Simulation summary

We ran DFT-HSE06 on H_i near the a-Al2O3/a-Si3N4 interface (3.8 Å from interface 2 in a-Si3N4, bonded to 1 N for q = +1 and to 1 Si for q = -1) (remark: one site in one model; a metastable level; its rebonding leaves an atom further out short of a bond; the H stays a proton, with its electrons on the stack's own atoms; not converged with the cell's size; its depth differs with its charge; this method missed its lab check; includes rebonding) and found that its mass-weighted displacement ΔQ between the charge states (0/-1) is 10.3 amu^½ Å.
We ran HISS on the point defect W(Al) in α-Al2O3 (spin-polarized, total moment 1 μB at charge state +2 and 2 μB at charge state +1) (remark: a lower state was found) and found that its mass-weighted displacement ΔQ between the charge states (+2/+1) is 1.12 amu^½ Å and its largest displacement of an atom between the charge states (+2/+1) is 0.12 Å.
When the point defect S(O) in hafnium zirconium oxide (HfZrO4) in Pc (O site, 2 Hf + 1 Zr neighbours at a mean 2.11 Å, net moment 0 μB at charge +4 and 1 μB at charge +3, metastable form at charge +4) is calculated with DFT-HSE06 (remark: it has rearranged away from the named sites; one charge is never the lowest (negative U)), the mass-weighted displacement ΔQ between the charge states (+4/+3) is 3.69 amu^½ Å and the largest displacement of an atom between the charge states (+4/+3) is 0.26 Å.
When the point defect V(Mg) in magnesium oxide (MgO) (spin-polarized, total moment 4 μB at charge state +2 and 3 μB at charge state +1) is calculated with HISS (remark: the spin is unsure), the mass-weighted displacement ΔQ between the charge states (+2/+1) is 1.60 amu^½ Å and the largest displacement of an atom between the charge states (+2/+1) is 0.15 Å.